{"formula": "silicon carbide (SiC)", "sg": "P6_3mc", "case": "knocked-on carbon atom, 4H polytype, on one of the polytype's inequivalent sites, bonded to 4 Si, 192-atom cell at 0 K, kicked along [0.45 0.55 -1 0.12], 26° from pointing at a bonded neighbour, on a line that passes 0.8 Å from the C atom 3.0 Å ahead, one trajectory after a recoil of 51.4 eV", "xc": "r²SCAN molecular dynamics", "final count of defect atoms (interstitials + shifted atoms + antisites)": 3, "number of same-species replacements": 0.00, "distance between the initial and final positions of the primary knock-on atom (PKA) [Å]": 2.5}